Formula; System; Theory; Remark; Δφ_Bn, doped minus clean interface [eV]
Si(111)/CoSi2(111) heterointerface of type B with As atoms occupying Si sites; at a coverage of 1.95 × 10¹⁴ atoms cm⁻²; HSE06; "an idealized interface; the same calculation in r2SCAN failed its lab check"; -0.31